Computed values

1. CaZn2O3 [P3m1, no. 156], at 6 GPa: HSE06@PBE computed band gap 3.1 eV
2. Ba4Pt [Pm-3m, no. 221], (001)-plane biaxial strain: -0.75%: HSE06 computed band gap 0.0 eV
3. TiNb2Mn3 [P4/mmm], +1.2% uniaxial strain along [001]: r²SCAN lattice constant a 3.023 Å, lattice constant c 9.167 Å, density 7.899 g/cm³, mean distance to the nearest neighbour 2.620 Å, shortest distance from Ti to its first shell of neighbours 2.624 Å, longest distance from Ti to its first shell of neighbours 2.624 Å
4. W6AgSe8 [R-3, no. 148]: SevenNet-l3i5 (machine-learned potential) bulk modulus 48 GPa
5. Ta3Cu2 [I4/mmm, no. 139]: EAM (force field) volume 16 Å³ per atom
6. ZnSb2SeSCl2 [Cm, no. 8]: r²SCAN median energy of the optical transitions 4.553 eV
7. HfPt2Se5Te [P3m1, no. 156], (0001)-plane biaxial strain: +1.5%: rev-vdW-DF2 density of states within about 0.2 eV of the Fermi level 0.159 states/eV per atom
8. Mg5PdIn2 [I4/mmm, no. 139]: HSE03 (remark: doubtful) density of states within about 0.2 eV of the Fermi level 0.395 states/eV per atom
9. Sc2FeVO6 [R3, no. 146], (0001)-plane biaxial strain: -2.4%: HSE06 magnetic moment 0.7 μB per atom
10. Cd6S5Se [R3m, no. 160], at 1 GPa: PBEsol electron effective mass 0.10 electron masses
11. SrTaH7 [P21/m, no. 11], at 12 GPa: HSE06 computed smallest direct gap 2.048 eV
12. MnFePdNi [P2/m, no. 10]: r²SCAN (remark: not the ground state) volume 13 Å³ per atom
13. CaFe2BiO6 [R3], no spin: MS-B86bl (remark: doubtful: it includes the strain energy of another functional's geometry) energy relative to the ferromagnetic start 545.2 meV per Fe atom
14. Ag2MnSiS4 [I-42m], spins up-up-down: vdW-DF2 largest spin moment on one atom 4.217 μB, energy relative to the parallel start -9.640 meV per Mn atom
15. Mg3SnSe2Te2 [R3m, no. 160]: PBEsol (remark: doubtful: the gap is so narrow that the bands may be inverted) hole mass (harmonic mean over directions) 0.491 m_e
16. VSn2Pt2Se10 [P-3m1, no. 164]: r2SCAN+D3(BJ) magnetic moment 0.1 μB per atom